orthorhombic AlTm<sub>2</sub>Te in Cmcm; r2SCAN+rVV10 (remark: 4f moments left out); magnetic moment 0.00 μ_B/atom
trigonal HgSb<sub>4</sub>Te<sub>7</sub> in P-3m1; HSE06+D3; magnetic moment 0.00 μ_B/atom
rhombohedral NbAuF<sub>6</sub> in R-3; r2SCAN; magnetic moment 0.00 μ_B/atom
rhombohedral SnGa<sub>2</sub>CdO<sub>6</sub> in R3; r2SCAN; magnetic moment 0.00 μ_B/atom